r2SCAN meta-GGA gives Sr3AuIn (space group No. 12) a magnetization M of 0.0 μB/atom.
r2SCAN meta-GGA predicts that Mn2Fe7 (space group No. 164) has an E of 150 GPa and a universal anisotropy factor AU of 4.2.